Simulation summary

Task: estimate the DFT (r2SCAN) result for the scandium silicide Sc2Si [No. 189].
Answer: shear elastic modulus 52.9 GPa, tensile modulus 132 GPa, Poisson's ratio ν 0.24, density 3.21 g/cc, modulus of hydrostatic compression 85.0 GPa and A^U 0.36